Formula, Symmetry, System, Functional, Remark, Result
Sb2Se2S, C2/m, -, PET-MAD-S 1.6+D3(BJ) (machine-learned potential), -, shear modulus (Hill average) 22.71 GPa; Young's modulus (Hill average) 57.22 GPa; Poisson's ratio (Hill average) 0.260
PtAu3, Pmm2, "neutral C interstitial, 32-atom cell", HISS, -, density of states within about 0.4 eV of the Fermi level 0.269 states/eV per atom
Hf6CN, "P-31c, #163", "lead dopant on a hafnium site (Pb_Hf), 1-in-24 replacement", r²SCAN+SOC, doubtful: it includes the strain energy of another functional's geometry, substitution energy 2.03 eV
Nb2CSi, P63/mmc, "(11-20) surface, 6.4 Å film", DFT-HSE06, -, calculated band gap 0.00 eV
Fe2Al3Si, Fd-3m, -, DFT (LDA), doubtful: it includes the strain energy of another functional's geometry, formation energy -0.43 eV/atom
Pd8Fe, "I4/mmm, #139", -, DFT-PBEsol, -, density of states within about 0.4 eV of the Fermi level 1.053 states/eV per atom; spin polarisation near the Fermi level -15.82 %; largest spin moment on one atom 3.346 μB
Bi4In2Ba3, "C2/m, #12", -, DFT-r2SCAN, -, formation energy -0.82 eV/atom
Zn2HgS3, "R3, #146", "neutral zinc vacancy (V_Zn) (site 2 of 2), supercell size: 24 atoms, reference: pure elements", r²SCAN+SOC, -, formation energy 4.12 eV
RhNaRb2Cl6 (10-10), "P-3m1, #164", thickness t = 12.0 Å, DFT-HSE06, -, ionization potential 6.53 eV
Zr2B, "R-3m, #166", "sulfur dopant on a boron site (S_B), 1-in-8 replacement", optB88-vdW, -, density of states within about 0.4 eV of the Fermi level 0.754 states/eV per atom
CrV5C4, "Cm, #8", -, DFT-r2SCAN, -, formation energy -0.52 eV/atom
W3V, "Fm-3m, #225", -, mBEEF, doubtful: it includes the strain energy of another functional's geometry, formation energy -0.11 eV/atom
BaAl2S4, P4/nbm, -, SevenNet-l3i5+D3(BJ) (machine-learned potential), without LO-TO splitting, highest zone-center phonon 495 cm-1
W7Ti, "P-4m2, #115", "chromium dopant on a tungsten site (Cr_W) (site 2 of 3), 1-in-28 replacement", r²SCAN+SOC, -, density of states within about 0.4 eV of the Fermi level 0.621 states/eV per atom
Y2SiS, "I41/amd, #141", -, SOGGA11, doubtful: it includes the strain energy of another functional's geometry, formation energy -1.57 eV/atom
WTaN, "P31m, #157", "neutral nitrogen vacancy (V_N) (site 2 of 2), 27 atoms per supercell", MS-PBEl, -, density of states within about 0.4 eV of the Fermi level 0.516 states/eV per atom
Ga4PdIr2Ba, "R-3m, #166", -, SevenNet-l3i5 (machine-learned potential), -, lowest optical phonon at the zone centre (negative if imaginary) 53.96 cm⁻¹
BiRhBaO6, "P312, #149", "neutral barium interstitial (Ba_i), 27 atoms per supercell", r²SCAN+D3(BJ), -, net spin moment of the cell 4 μB; largest spin moment on one atom 0.709 μB
TiPdAl, P63/mmc, "(10-10) surface, 7.7 Å film", r²SCAN+SOC, -, density of states within about 0.2 eV of the Fermi level 0.927 states/eV per atom
Rb2BaCd2Se2S2, Cm, -, DFT-PBEsol, -, volume 31.4 Å³/atom
Al3Co, "Cmcm, #63", "neutral boron at an interstitial site (B_i), 24 atoms per supercell", vdW-DF-cx, -, density of states within about 0.4 eV of the Fermi level 0.347 states/eV per atom
ScNaCs2H6, -, "(110)-oriented film, approximately 9 Å thick, with Br on the outermost H sites", DFT-r2SCAN, -, calculated band gap 1.43 eV
Au2In2BiSb, P-4m2, -, PET-MAD-S 1.6 (machine-learned potential), -, formation energy -0.11 eV/atom
MgCs2I4, "I4/mmm, #139", -, DFT-r2SCAN, -, elastic constant C44 2.64 GPa; Poisson's ratio (Hill average) 0.318; longitudinal speed of sound in a polycrystal 2.245 km/s; transverse speed of sound in a polycrystal 1.159 km/s; elastic Debye temperature 107.2 K
Mg3Ca4, "I4/mmm, #139", -, DFT-r2SCAN, -, calculated band gap 0.00 eV
Pt8Mo, "I4/mmm, #139", -, DFT-PBEsol, -, calculated band gap 0.00 eV
Pu2Pt2In, P4/mbm, "(100) surface, 7.6 Å film", optB86b-vdW, not the ground state, density of states within about 0.2 eV of the Fermi level 3.098 states/eV per atom; spin polarisation near the Fermi level 82.22 %; largest spin moment on one atom 5.366 μB
AlHg2AgTe4, "I-42m, #121", -, DFT-PBEsol, -, bulk modulus 46 GPa
Au3Pt2 (10-11), "R-3m, #166", thickness t = 9.8 Å, DFT-r2SCAN, -, surface energy 1.36 J/m2
Ti2ZrMoC4, R3m, "(11-20) surface, 7.8 Å film", DFT (LDA), -, density of states within about 0.2 eV of the Fermi level 0.376 states/eV per atom
B5P2AsSb2, C2, -, PET-MAD-S 1.6 (machine-learned potential), without LO-TO splitting, highest zone-center phonon 736 cm-1
VSn2, I4/mcm, "(100) surface, 10.0 Å film", MACE-MPA-0 (machine-learned potential), -, surface energy 1.13 J/m2